DFT results

- pristine β-Si3N4(0001), C atom (in C12H9Co2O6; bonded to 2 C and 2 Co) of reacted dicobalt hexacarbonyl tert-butylacetylene (split into C12H9Co2O6 (on N and Si) and H (on N)), coverage 0.67 per nm²: r²SCAN on r²SCAN+rVV10 geometries (remark: the surface is metastable, as it has a lower form; other products may be lower) Bader charge of C (ground state) -0.30 e, Bader charge of C (with the core hole, counting its charge) -1.18 e, adsorbate's gain of Bader electrons with the core hole (which overstates the charge transfer) 0.26
- surface reaction Rh(CH2CHCH2)(CO)2(ads) → Rh(CH2CHCH)(CO)2(ads) + H(ads) on Al/Rh-terminated RhAl(110) initially covered with CH3 at 5.9 per nm², 1.01 nm² cell: RPBE//rev-vdW-DF2 (remark: the barrier may be too high, as the path starts above the reactants' lowest state; the layer rearranges into a higher form than its reference, and a lower one may exist) energy of the transition state relative to the gas-phase reactant 2.04 eV, energy of the transition state less that on the clean surface, both relative to the gas 2.16 eV
- gas-phase Br/N(CH3)2 exchange between TaBr5 and Al(N(CH3)2)3 yielding Ta(N(CH3)2)Br4 and Al(N(CH3)2)2Br: PW6B95-D3(BJ)//ωB97X-D3(BJ) (remark: not checked against measurements) reaction enthalpy at 298 K -77.6 kJ/mol
- amorphous Ga-Zn oxide (Ga:Zn = 1:5), O atom (bonded to 2 Ga and 1 Zn; 4.00 Å from the defect) at interstitial H (charge -1; as H on metal; nearest metals Zn at 1.6 Å, Ga at 1.7 Å, Ga at 3.1 Å, Zn at 3.2 Å and Zn at 3.4 Å): HSE06 on r²SCAN geometries (remark: such values missed their lab check; a learned potential made the glass; usually not the lowest form at this charge) quadrupole coupling C_Q of ¹⁷O 5.60 MHz
- zinc-blende GaAs (F-43m), F on As's site, net spin 1 μB at charge +1 and 0 μB at charge 0: r2SCAN (remark: one charge is never the lowest (negative U); it has rearranged away from the named sites; such values missed their lab check) relaxation energy (charge 0, from the geometry of charge +1) 0.77 eV
- hafnium zirconate (Pc, monoclinic), (F_O + La_Hf) complex, polar orthorhombic phase, Hf and Zr in alternate (001) planes, charge -2, on the O site with 2 Zr at 2.04 to 2.16 Å and 1 Hf at 2.13 Å: r2SCAN Bader charge of Zr (one atom 4.4 Å from the defect's centre) 2.64 e, Bader charge of Hf (one atom 5.3 Å from the defect's centre) 2.37 e, Bader charge of Zr (one atom 5.6 Å from the defect's centre) 2.55 e
- anion-doped polar o-ZrO2 with 3.12% of the anion sites occupied by C and 3.12% of the O sites vacant as charge compensation, stress-free, Zr32C2O60 cell, single domain, axis 1 the long one and 3 along the polarization as counted from fluorite: HSE06 (remark: not checked against measurements) elastic constant C44 75 GPa, elastic constant C55 70 GPa, elastic constant C66 100 GPa
- second transition state in the aqueous oxidation of the Si-H bond of Si(SiH3)3-H (a cluster model of silicon) by HO2⁻, 2 further explicit waters, etchant at 1 mol/L, multistep oxidation; at this point: H-O forms, Si-H breaks, O-O breaks and H transfer: B3LYP-D4/C-PCM Si-H distance (bond to the leaving group) 1.600 Å, magnitude of the imaginary frequency 694 cm-1
- titanium disilicide (Cmcm, orthorhombic), yttrium diffusion via vacancies, on Ti's site, paired with a vacancy of Ti, axes a < c < b: RPBE on r²SCAN geometries (remark: not checked against measurements; an upper bound; activation energies built on it missed their lab check) migration barrier (within the (010) plane) 5.23 eV, upper bound on the migration barrier (in all three dimensions) 6.11 eV, top of the highest hop in which the guest moves (above the lowest guest-vacancy pair) 4.62 eV
- the reaction cyclo[C(CH2CH3)CH2CH2CHCH]* → EtCpH* + H* on Rh(100), EtCpH: 1-ethylcyclopentadiene: RPBE//rev-vdW-DF2 activation barrier from the adsorbed reactant 0.30 eV
- amorphous InGaZnO4 (cooled at 270 K/ps), O atom (neighbours Ga at 1.92 Å (which has 4 O), Zn at 2.16 Å (4 O), In at 2.16 Å (6 O), In at 2.23 Å (5 O); 1.53 Å from the defect) at an O vacancy (charge +2; the missing O was bonded to 1 In and 2 Ga; nearest metals Ga at 2.0 Å, In at 2.1 Å, In at 2.8 Å, Ga at 3.0 Å and Ga at 3.1 Å): HSE06 ΔSCF on r²SCAN geometries (remark: not checked against measurements; a learned potential made the glass; without the cell's charged background, about 0.2 eV higher per unit of positive charge) core-level O 1s binding-energy shift (relative to its element's mean in the defect-free film) 1.20 eV
- reaction CH4* → CH3* + H* on Al-terminated γ-TiAl(110) precovered with 10.2 CH3 per nm², 1.37 nm² cell: rev-vdW-DF2 (remark: the layer has a lower arrangement that the search missed; the surface itself rearranges; counts from the reactant's rearranged layer; may include a further rebuilding of the surface) C-H distance in the transition state (breaking bond) 1.52 Å, magnitude of the transition state's imaginary frequency (rigid slab) 1466 cm-1, net Bader charge on the adsorbate in the transition state -0.69 e, zero-point correction to the forward barrier -0.10 eV